Relaxed structures from a DFT study of interstitial Si near the interface of SiO2 on Si3N4

They can include metastable forms and reference structures, such as a clean host or a free molecule. Learned potentials proposed many of the starting structures, and made any amorphous part.

A periodic cell (H22N162O150Si195, charge -1, net moment 1 μB), relaxed in HSE06:
529
Lattice="11.3 11.3 0 -11.3 11.3 0 0.0291 0.0511 25.4063" pbc="T T T"
Si 1.045 7.95 0.003
O -4.995 10.142 0.123
O 6.301 10.148 0.129
Si -4.435 8.618 0.234
Si 6.864 8.627 0.226
Si -8.081 9.736 0.292
Si 3.213 9.739 0.304
O 10.492 10.589 0.324
N 1.802 17.781 0.338
O -2.278 5.902 0.372
N 1.797 6.48 0.362
O -0.811 10.587 0.36
O -2.28 17.194 0.361
N -0.577 19.174 0.427
N -0.578 7.882 0.46
Si -1.65 2.268 0.699
Si -1.647 13.558 0.701
O 4.997 5.929 0.786
N -7.103 8.379 0.81
N 4.194 8.376 0.799
O 4.986 17.232 0.812
N 1.682 9.279 0.898
N 1.681 20.575 0.863
O -0.202 2.965 0.951
O -0.205 14.265 0.959
Si 1.164 2.036 1.073
N -7.516 11.155 1.07
N 3.782 11.152 1.085
Si 1.163 13.338 1.066
Si -5.169 16.109 1.071
Si 6.128 16.121 1.105
N -2.982 3.113 1.296
Si 3.482 3.85 1.343
Si -5.785 10.919 1.263
Si 5.515 10.92 1.275
N -2.992 14.401 1.269
Si 3.491 15.143 1.32
Si -1.283 6.629 1.424
Si -1.281 17.92 1.401
N -5.026 12.347 1.601
N 6.282 12.346 1.61
O 2.56 2.562 1.699
O 2.57 13.853 1.677
N -6.205 14.827 1.719
N 5.098 14.827 1.73
N -4.667 7.973 1.829
N 6.63 7.968 1.816
N 9.276 12.187 1.828
Si -0.669 11.141 1.909
Si 10.628 11.138 1.879
N -2.02 12.193 1.859
N -0.084 5.53 2.018
Si 1.536 6.153 1.987
N -0.08 16.823 1.995
Si 1.538 17.451 1.961
Si -3.52 12.908 2.061
Si 7.787 12.912 2.071
N 0.687 0.891 2.215
N 0.683 12.202 2.23
N 2.723 16.276 2.323
N 2.728 4.983 2.358
N -4.18 5.305 2.448
Si -6.258 8.436 2.371
Si 5.037 8.424 2.361
N -4.179 16.59 2.412
Si 1.319 9.213 2.596
Si 1.317 20.506 2.562
Si -5.773 13.468 2.707
Si 5.531 13.465 2.713
Si -3.254 3.911 2.803
N -6.085 10.078 2.785
N 5.212 10.062 2.789
Si -3.25 15.203 2.777
N -0.305 21.081 2.846
N -2.134 7.139 2.909
N -0.301 9.793 2.894
Si -7.534 11.041 2.868
Si 3.764 11.028 2.881
Si -3.898 18.228 2.939
N -2.142 18.41 2.886
H -1.013 20.36 2.932
Si -3.887 6.951 2.967
H -1.01 9.07 2.959
N 1.487 7.565 3.093
N 1.493 18.859 3.07
N -4.216 13.86 3.388
N 7.086 13.858 3.403
Si -0.303 15.924 3.441
Si -0.311 4.646 3.47
H 3.619 6.912 3.466
N -8.901 10.198 3.493
N 2.395 10.203 3.536
H 3.659 18.204 3.501
N -6.985 12.589 3.625
N 4.32 12.572 3.611
N 0.878 3.442 3.749
N -1.804 3.887 3.741
N -6.869 7.521 3.701
N 4.406 7.503 3.677
N 0.893 14.736 3.738
N -1.794 15.15 3.707
Si 0.718 1.708 3.823
Si 0.719 13.008 3.845
Si 2.396 15.551 3.833
Si 2.381 4.258 3.867
H -1.556 1.912 4.124
H -1.581 13.071 4.111
N -0.825 1.291 4.43
N -0.8 12.579 4.511
Si -1.632 18.008 4.518
Si -1.622 6.766 4.552
N -4.434 7.442 4.591
N 6.826 7.372 4.564
N -0.118 17.303 4.627
N 2.409 5.687 4.743
N -0.128 6.027 4.652
Si 1.352 6.947 4.744
N 2.437 16.977 4.713
Si 1.365 18.227 4.716
N -9.328 12.449 4.887
N 1.982 12.464 4.905
N 3.415 3.545 5.027
N 3.475 14.845 4.954
N -2.842 5.611 5.124
Si 5.241 7.221 5.149
Si -9.385 10.722 5.082
Si 1.914 10.743 5.132
Si -7.774 13.179 5.103
Si 3.549 13.181 5.074
H -3.892 13.766 5.143
N -2.853 16.846 5.091
Si -6.016 7.258 5.166
H 7.479 13.775 5.161
Si -2.265 15.305 5.42
Si -2.25 4.071 5.454
N 0.351 21.714 5.651
N 0.386 10.445 5.794
Si 10.309 11.605 5.752
N -2.026 19.062 5.826
Si -3.474 6.91 5.943
N -1.978 7.821 5.898
Si -0.953 11.628 5.872
N -3.263 14.016 5.914
N 8.125 14.025 5.919
Si 3.361 16.307 5.924
Si -3.509 18.137 5.898
Si 3.284 5.022 5.987
N 4.846 5.694 6.019
N 4.907 17.009 5.993
N 1.866 7.731 6.228
N -8.213 10.141 6.222
H 5.597 10.702 6.207
N 8.961 10.659 6.23
N 1.899 18.99 6.206
N 3.081 10.183 6.278
H -0.389 16.22 6.288
H -0.455 5.065 6.386
H -5.737 10.699 6.394
N -2.313 10.697 6.356
N 5.074 8.3 6.536
N -6.194 8.311 6.572
N 4.237 12.85 6.624
N -1.092 15.558 6.591
N -1.114 4.347 6.656
N -7.133 12.838 6.678
Si -7.913 8.53 6.8
Si 3.37 8.554 6.807
Si 4.38 11.145 6.882
Si -1.979 20.37 6.863
Si -1.918 9.109 6.995
Si -7.011 11.136 6.953
N -0.554 0.853 7.29
N 2.25 5.229 7.399
N -4.263 6.588 7.404
N -0.511 12.182 7.402
N 2.368 16.454 7.351
Si -5.522 16.585 7.417
Si 5.834 16.6 7.399
N -4.296 17.852 7.37
Si 0.369 21.941 7.359
Si 0.43 10.705 7.511
Si -3.873 13.809 7.496
Si 7.513 13.799 7.496
N 6.113 14.878 7.538
N -5.277 14.854 7.61
N 7.723 9.159 7.704
Si 8.033 10.892 7.7
Si 1.887 18.072 7.725
Si 1.819 6.864 7.789
Si 6.349 8.142 7.823
N -3.551 9.178 7.803
Si -3.287 10.92 7.798
N 6.861 12.161 7.802
Si -4.932 8.161 7.88
N -4.505 12.177 7.906
N -0.521 20.578 7.918
Si 4.747 13.868 8
N -0.45 9.351 8.108
N -9.662 11.514 8.127
Si -6.654 13.862 8.074
Si -1.031 3.821 8.242
N 0.635 14.49 8.222
Si -1.025 15.092 8.194
N 0.587 3.167 8.264
N 3.183 7.743 8.337
N 3.21 18.981 8.319
Si 0.538 1.5 8.394
N 1.623 11.577 8.421
N -2.439 14.099 8.445
N -2.353 2.735 8.483
Si 1.938 4.096 8.636
N 4.34 10.852 8.59
Si 0.483 12.861 8.568
Si 2.03 15.337 8.598
N -7.086 10.838 8.675
N 4.898 5.56 8.836
N 4.953 16.836 8.832
N 3.32 14.312 8.864
N -8.052 14.418 8.877
N 0.617 18.247 8.892
N 0.635 7.07 9.056
N -2.426 11.244 9.247
N 8.905 11.175 9.15
Si -5.651 11.681 9.217
Si 5.764 11.694 9.152
Si 0.262 19.892 9.262
Si -6.96 7.006 9.437
Si 4.316 7.039 9.442
N 5.66 8.139 9.432
Si -8.703 10.969 9.417
N -5.647 8.143 9.484
Si 0.379 8.735 9.5
Si 2.798 10.942 9.497
N -1.035 16.144 9.544
N -1.053 4.909 9.565
Si 9.422 12.774 9.555
Si -2.064 12.906 9.608
N 5.325 13.246 9.569
H -6.045 16.288 9.591
H 5.352 16.288 9.585
N -6.236 13.165 9.678
N 1.7 20.843 9.842
H -1.971 5.115 9.933
N -0.201 1.274 9.95
H -1.926 16.285 9.995
N 1.88 9.587 10.071
N -0.42 12.936 10.055
N 1.777 16.156 10.096
Si 0.297 17.032 10.145
N 1.683 4.85 10.163
Si 0.251 5.802 10.222
N 6.513 10.66 10.247
N -4.869 10.66 10.293
Si -7.751 13.608 10.407
Si 3.844 13.607 10.373
Si -3.318 11.248 10.702
Si 8.097 11.176 10.653
N -8.889 12.288 10.656
Si 5.932 9.139 10.797
N 3.137 12.071 10.789
N -0.389 19.953 10.846
H -2.352 7.315 10.937
Si -5.418 9.146 10.864
N 8.46 12.878 10.949
N -3.149 12.987 10.925
N 3.863 6.502 11.026
N 3.893 17.782 11.018
H -2.489 18.301 10.981
N -0.228 8.889 11.119
Si 2.917 5.035 11.329
Si 2.969 16.302 11.307
Si 0.657 0.859 11.354
Si 1.168 20.496 11.435
Si 0.257 13.581 11.497
N 3.784 14.791 11.638
Si 1.368 9.331 11.709
N -7.662 14.787 11.702
Si -1.32 18.803 11.716
N -0.114 6.336 11.84
Si -1.242 7.688 11.83
N -0.115 17.527 11.776
O -4.214 8.822 11.941
O 7.139 8.762 11.851
N -6.821 9.135 11.917
N 4.553 9.137 11.859
N -10.382 10.661 12.24
N 8.794 10.765 12.199
Si -7.542 7.609 12.305
Si 3.806 7.641 12.328
N -2.697 10.96 12.293
N 2.033 19.297 12.375
N 2.11 7.99 12.547
Si 2.911 11.763 12.503
Si 9.122 12.488 12.454
Si -2.569 12.723 12.494
N -0.483 1.617 12.574
N 1.563 10.691 12.731
N -1.057 13.501 12.667
O 2.228 16.683 12.715
O 2.226 5.378 12.762
O 5.615 16.033 12.928
Si 1.153 17.883 12.887
Si 1.177 6.59 12.966
Si 7.532 9.927 12.962
Si -3.882 10.015 13.047
N 6.228 11.087 12.967
O -5.752 15.999 13.034
N -5.299 11.059 13.072
Si 4.678 10.357 13.165
Si 4.524 14.833 13.244
Si -6.733 10.182 13.332
Si -6.898 14.853 13.3
N -1.7 19.414 13.271
N -1.733 8.182 13.382
O -8.097 11.027 13.527
H -1.099 20.194 13.509
O 8.097 12.991 13.629
O 5.435 13.554 13.607
O -3.582 13.113 13.709
O -6.198 13.462 13.662
N -6.696 7.018 13.755
N 4.644 7.074 13.771
H -1.017 8.771 13.806
Si -9.665 10.702 13.782
O -3.871 18.012 13.845
Si -5.327 5.953 13.916
O -3.915 6.781 13.893
Si 6.577 12.47 13.912
Si -5.024 12.45 14.022
Si -5.335 17.27 13.955
Si 0.109 1.887 14.133
O 1.149 3.104 14.228
Si -0.329 13.329 14.195
O 1.09 14.094 14.22
Si 1.002 10.738 14.371
O -0.283 11.71 14.367
O 0.768 6.704 14.538
Si -2.954 7.947 14.543
O 3.477 15.083 14.483
O 0.794 18.135 14.459
Si -2.895 19.177 14.478
N 7.587 9.394 14.605
O -10.384 11.864 14.601
O 1.362 20.687 14.649
O 3.511 3.825 14.672
N -3.776 9.464 14.682
O 0.522 9.235 14.753
N 4.842 9.66 14.778
N -6.497 9.495 14.915
O -1.05 2.143 15.209
Si -6.848 7.874 15.247
Si 4.388 8.057 15.174
O 6.163 16.439 15.313
O 2.091 11.252 15.397
O 6.481 11.838 15.416
O -1.197 13.892 15.414
Si 2.155 14.585 15.363
O -5.159 16.569 15.403
Si 1.448 19.279 15.425
Si 2.18 3.317 15.471
Si 1.236 7.961 15.475
Si 6.306 10.207 15.546
O -5.056 11.81 15.524
O 2.838 8.004 15.55
Si -5.079 10.163 15.658
O 2.969 18.915 15.794
O -2.185 18.943 15.907
O -2.284 7.702 15.995
O -8.929 13.183 16.265
O 2.54 13.372 16.296
O 1.331 15.705 16.312
O -5.774 7.339 16.358
O 5.329 7.46 16.386
O 1.466 4.376 16.515
Si -5.067 5.911 16.724
Si -1.062 1.941 16.805
Si -5.158 17.393 16.783
O -0.932 5.707 16.892
Si -0.984 13.265 16.9
O -1.067 16.876 16.925
O 0.767 19.484 16.868
O 0.788 7.952 17.017
Si 1.815 11.943 16.976
O 0.171 12.172 16.971
O 6.201 9.936 17.151
O 8.752 12.798 17.164
O 0.066 0.889 17.256
Si -2.118 6.731 17.278
O -5.177 9.91 17.266
O -2.459 12.738 17.263
Si -2.119 18.049 17.257
O -3.596 6.054 17.377
Si -9.63 12.15 17.365
Si 0.133 15.894 17.427
O -3.685 17.614 17.429
Si 0.142 4.642 17.458
O -9.342 10.524 17.451
O -0.708 3.288 17.587
O 1.93 10.336 17.607
O 5.367 16.321 17.709
O -0.568 14.502 17.84
O -5.94 16.438 17.789
Si 1.212 20.498 18.074
Si 1.171 9.072 18.17
O 4.668 13.98 18.387
O -6.659 14.071 18.388
O 2.256 12.602 18.487
Si 7.959 13.043 18.538
O -4.062 14.52 18.496
O 7.241 14.491 18.547
Si -5.487 10.743 18.626
Si 5.862 10.694 18.553
Si -3.343 13.059 18.554
O -1.65 18.796 18.634
O -1.782 7.426 18.716
O -6.944 11.431 18.74
O 4.416 11.354 18.696
O 6.874 11.911 18.702
O -4.49 11.976 18.702
O -9.064 12.81 18.735
Si 5.752 15.12 18.708
Si -5.528 15.187 18.714
O -0.193 20.962 18.735
O -0.277 9.546 18.751
O 0.601 16.492 18.854
O 0.528 5.084 18.952
Si 3.737 12.798 19.013
Si -7.5 12.902 19.128
O 2.096 19.648 19.165
O 2.021 8.234 19.291
Si -1.316 20.112 19.534
Si -1.408 8.763 19.575
O 9.024 12.805 19.726
O -2.797 9.553 19.793
O 8.583 9.56 19.771
O -2.343 12.822 19.788
O 6.061 9.741 19.861
O -5.313 9.836 19.962
O 5.748 15.883 20.133
O -5.537 15.857 20.183
O 3.847 17.84 20.21
O 3.834 6.482 20.266
Si 0.713 4.905 20.542
Si 0.709 16.261 20.451
Si 2.504 18.733 20.463
Si 2.494 7.365 20.56
O 3.745 13.267 20.575
O 1.822 3.739 20.727
O -7.404 13.337 20.679
O 1.768 15.061 20.662
Si 7.363 9.797 20.82
Si -3.976 9.815 20.88
O 1.323 17.703 20.934
O 1.32 6.331 21.044
O -0.695 20.009 21.046
Si 4.857 5.532 21.102
O -0.793 8.684 21.093
Si 4.83 16.84 21.052
Si 8.941 12.251 21.241
O -0.673 4.475 21.318
Si -2.377 12.263 21.293
O -0.676 15.826 21.255
Si 3.061 14.452 21.415
Si 3.119 3.178 21.511
O 7.641 11.278 21.477
O -3.67 11.282 21.551
O -1.1 11.327 21.615
O 10.218 11.327 21.591
O 2.865 19.738 21.699
O 2.884 8.379 21.776
O 3.957 15.739 21.861
O 4.007 4.455 21.97
O -5.523 6.43 22.003
O 5.811 6.45 22.005
O -4.087 8.654 22.004
O 7.248 8.668 21.978
Si -0.498 9.919 22.129
O 8.941 13.643 22.078
O -2.354 13.67 22.104
Si -0.469 21.23 22.12
O 1.091 10.203 22.32
O 1.108 21.546 22.35
Si -1.269 14.84 22.445
Si -1.286 3.495 22.491
O -8.662 13.718 22.827
O 2.626 13.733 22.776
Si -4.518 7.344 22.872
Si 6.808 7.375 22.866
Si -9.118 9.193 22.943
O -0.033 2.651 23.042
Si 2.166 9.184 22.964
O -0.023 13.989 22.996
O -3.218 6.459 23.288
O -3.196 17.795 23.288
O -1.17 9.469 23.526
O -1.168 20.752 23.493
Si 1.398 2.92 23.696
O -1.996 4.292 23.716
Si 1.404 14.236 23.664
O -1.968 15.632 23.68
O 1.457 15.912 23.747
O 1.445 4.598 23.766
O 1.254 8.149 23.82
O 1.272 19.441 23.783
O 3.662 6.535 24.011
O -8.086 9.817 24.045
O 3.679 17.837 24.007
O 3.185 9.838 24.061
N -5.194 7.764 24.394
N 6.104 7.784 24.378
Si -2.958 16.662 24.432
Si -2.968 5.352 24.455
Si 2.525 5.501 24.593
Si 2.539 16.799 24.576
H -1.744 1.825 24.739
H -1.72 13.103 24.743
O 1.514 1.876 24.929
O 1.501 13.201 24.911
O -4.381 4.776 25.048
O -4.375 16.074 25.012
Si -6.603 7.163 25.141
Si 4.698 7.166 25.125
Si -1.344 9.272 25.108
Si -1.343 20.57 25.082
O 3.344 4.242 25.202
O 3.363 15.538 25.179
O 8.439 8.884 25.347
O -2.86 8.875 25.363
Si 1.077 19.296 25.373
